First-principles data

According to r2SCAN+rVV10, AgYTeSe (space group Cmm2) (temperature: 300 K) has a frequency below which phonons contribute 50% of κL in 100 nm grains of 39 1/cm and a frequency below which phonons contribute 90% of κL in 100 nm grains of 161 1/cm.